First-principles data

gaseous Sr(O2CH)2, name: bis(formato)strontium by binary-encounter-Bethe (BEB) theory on G0W0 levels//ωB97X-D3(BJ) (remark: this method missed its lab check) → peak total electron-impact ionization cross section 13.2 Å²
gaseous Zr(OtBu)3, name: tris(tert-butoxo)zirconium by binary-encounter-Bethe (BEB) theory on G0W0 levels//ωB97X-D3(BJ) (remark: not checked against measurements) → peak total electron-impact ionization cross section 46.3 Å², electron energy at the peak of the ionization cross section 74 eV
gaseous VI4, name: vanadium tetraiodide by binary-encounter-Bethe (BEB) theory on G0W0 levels//ωB97X-D3(BJ) (remark: not checked against measurements) → peak total electron-impact ionization cross section 25.6 Å², electron energy at the peak of the ionization cross section 56 eV
gaseous Si(OH)2(OEt), name: ethoxodihydroxosilicon by binary-encounter-Bethe (BEB) theory on Hartree-Fock orbitals with an ωB97M-V threshold (remark: this method missed its lab check) → peak total electron-impact ionization cross section 12.7 Å²
gaseous GaCl3(SMe2), name: trichloro(dimethyl sulfide)gallium by binary-encounter-Bethe (BEB) theory on G0W0 levels//ωB97X-D3(BJ) (remark: this method missed its lab check) → peak total electron-impact ionization cross section 22.4 Å²
gaseous AlCl2(iPr-amd), name: dichloro(N,N'-diisopropylacetamidinato)aluminium by binary-encounter-Bethe (BEB) theory on Hartree-Fock orbitals with an ωB97M-V threshold (remark: this method missed its lab check) → peak total electron-impact ionization cross section 31.6 Å²
gaseous Ta(NtBu), name: (tert-butylimido)tantalum by binary-encounter-Bethe (BEB) theory on G0W0 levels//ωB97X-D3(BJ) (remark: not checked against measurements) → peak total electron-impact ionization cross section 21.1 Å², electron energy at the peak of the ionization cross section 65 eV
gaseous AlCl2(OiPr), name: dichloro(isopropoxo)aluminium by binary-encounter-Bethe (BEB) theory on G0W0 levels//ωB97X-D3(BJ) (remark: this method missed its lab check) → peak total electron-impact ionization cross section 19.3 Å²
gaseous As(NMe2)3, name: tris(dimethylamino)arsine by binary-encounter-Bethe (BEB) theory on Hartree-Fock orbitals with an ωB97M-V threshold (remark: this method missed its lab check) → peak total electron-impact ionization cross section 26.8 Å²
gaseous Sb(NCO)3, name: tris(isocyanato)antimony by binary-encounter-Bethe (BEB) theory on Hartree-Fock orbitals with an ωB97M-V threshold (remark: this method missed its lab check) → peak total electron-impact ionization cross section 14.8 Å²
gaseous CuF, name: copper monofluoride by binary-encounter-Bethe (BEB) theory on G0W0 levels//ωB97X-D3(BJ) (remark: not checked against measurements) → peak total electron-impact ionization cross section 5.49 Å², electron energy at the peak of the ionization cross section 129 eV
gaseous SnEtCl2, name: dichloro(ethyl)tin by binary-encounter-Bethe (BEB) theory on G0W0 levels//ωB97X-D3(BJ) (remark: this method missed its lab check) → peak total electron-impact ionization cross section 17.2 Å²
gaseous IrCp(vtms)(CO), name: carbonyl(cyclopentadienyl)(vinyltrimethylsilane)iridium by binary-encounter-Bethe (BEB) theory on G0W0 levels//ωB97X-D3(BJ) (remark: not checked against measurements) → peak total electron-impact ionization cross section 41.4 Å², electron energy at the peak of the ionization cross section 71 eV
gaseous SiMe2F2, name: difluorodimethylsilane by binary-encounter-Bethe (BEB) theory on Hartree-Fock orbitals with an ωB97M-V threshold (remark: this method missed its lab check) → peak total electron-impact ionization cross section 9.64 Å²
gaseous tBuNH2, name: tert-butylamine by binary-encounter-Bethe (BEB) theory on G0W0 levels//ωB97X-D3(BJ) (remark: this method missed its lab check) → peak total electron-impact ionization cross section 14.5 Å²
gaseous TiF2(OH)2, name: difluorodihydroxotitanium by binary-encounter-Bethe (BEB) theory on G0W0 levels//ωB97X-D3(BJ) (remark: not checked against measurements) → peak total electron-impact ionization cross section 9.65 Å², electron energy at the peak of the ionization cross section 104 eV
gaseous ZnCl(StBu), name: (tert-butanethiolato)chlorozinc by binary-encounter-Bethe (BEB) theory on G0W0 levels//ωB97X-D3(BJ) (remark: this method missed its lab check) → peak total electron-impact ionization cross section 21.4 Å²
gaseous Mo(CO)5(N2), name: pentacarbonyl(dinitrogen)molybdenum by binary-encounter-Bethe (BEB) theory on G0W0 levels//ωB97X-D3(BJ) (remark: not checked against measurements) → peak total electron-impact ionization cross section 23.9 Å², electron energy at the peak of the ionization cross section 87 eV
gaseous LaFCl2, name: dichlorofluorolanthanum by binary-encounter-Bethe (BEB) theory on G0W0 levels//ωB97X-D3(BJ) (remark: not checked against measurements) → peak total electron-impact ionization cross section 13.4 Å², electron energy at the peak of the ionization cross section 72 eV
gaseous BH2(NMe3), name: dihydrido(trimethylamine)boron by binary-encounter-Bethe (BEB) theory on G0W0 levels//ωB97X-D3(BJ) (remark: this method missed its lab check) → peak total electron-impact ionization cross section 14.9 Å²
gaseous SbClBr, name: bromochloroantimony by binary-encounter-Bethe (BEB) theory on G0W0 levels//ωB97X-D3(BJ) (remark: this method missed its lab check) → peak total electron-impact ionization cross section 12.7 Å²
gaseous SiF3(OtBu), name: (tert-butoxy)trifluorosilane by binary-encounter-Bethe (BEB) theory on G0W0 levels//ωB97X-D3(BJ) (remark: this method missed its lab check) → peak total electron-impact ionization cross section 17.6 Å²
gaseous SnH2Et2, name: diethyldihydridotin by binary-encounter-Bethe (BEB) theory on Hartree-Fock orbitals with an ωB97M-V threshold (remark: this method missed its lab check) → peak total electron-impact ionization cross section 15.9 Å²
gaseous GaMe2(NEtMe), name: (ethylmethylamido)dimethylgallium by binary-encounter-Bethe (BEB) theory on Hartree-Fock orbitals with an ωB97M-V threshold (remark: this method missed its lab check) → peak total electron-impact ionization cross section 19.4 Å²